Simulation summary

## Cd2MnNbO6 [C2/m, monoclinic]
DFT-HSE06 results
theoretical minimum direct energy gap: 2.92 eV

## Ba2PbIrO6 [C2/m, monoclinic]
DFT-HSE06 results
theoretical minimum direct energy gap: 0.92 eV

## K2USbO6 [Fm-3m, cubic]
DFT-HSE06 results
theoretical minimum direct energy gap: 3.57 eV

## K4BaH6 [Cmcm, orthorhombic]
DFT-r2SCAN results
theoretical minimum direct energy gap: 3.27 eV

## CsHgAmSe3 [Cmcm]
DFT-HSE06 results
theoretical minimum direct energy gap: 1.43 eV

## InGaAl2O6 [C2/c, monoclinic]
DFT-HSE06 results
theoretical minimum direct energy gap: 3.54 eV
theoretical band-gap energy (incl. SOC): 3.55 eV

## PtTeIBr [P21/m, monoclinic]
DFT-HSE06 results
theoretical minimum direct energy gap: 1.10 eV
theoretical band-gap energy (incl. SOC): 0.29 eV
theoretical lowest direct energy gap with spin–orbit effects: 1.05 eV

## CeMgTcN3 [P21/m, monoclinic]
DFT-HSE06 results
theoretical minimum direct energy gap: 0.98 eV
theoretical band-gap energy (incl. SOC): 0.91 eV

## NaBiCuBr5 [C2/c]
r2SCAN+rVV10 results
theoretical minimum direct energy gap: 1.68 eV
theoretical band-gap energy (incl. SOC): 1.03 eV

## Cs2HgCoCl6 [Fm-3m, cubic]
r2SCAN+U+rVV10 results
theoretical minimum direct energy gap: 1.18 eV
theoretical band-gap energy (incl. SOC): 1.16 eV

## LiO2 [Immm, orthorhombic]
DFT-HSE06 results
theoretical minimum direct energy gap: 1.17 eV
theoretical band-gap energy (incl. SOC): 0.16 eV
theoretical lowest direct energy gap with spin–orbit effects: 1.17 eV

## Cu12Mo3O16(SO4)5 [Pm, monoclinic]
DFT-HSE06 results
theoretical minimum direct energy gap: 2.97 eV

## Rb2CdMnF6 [Fm-3m]
DFT-HSE06 results
theoretical minimum direct energy gap: 3.82 eV

## NaCuPO4 [P212121]
DFT-HSE06 results
theoretical minimum direct energy gap: 4.05 eV

## Tl2MnF4 [I4/mmm, tetragonal]
DFT-HSE06 results
theoretical minimum direct energy gap: 3.53 eV
theoretical band-gap energy (incl. SOC): 3.32 eV

## Ba2PtHfO6 [Fm-3m, cubic]
GW (G₀W₀@r2SCAN) results
theoretical minimum direct energy gap: 3.74 eV
Z factor at the valence band edge: 0.77
QP weight at the CBM: 0.79
theoretical band-gap energy (incl. SOC): 3.64 eV
theoretical lowest direct energy gap with spin–orbit effects: 3.66 eV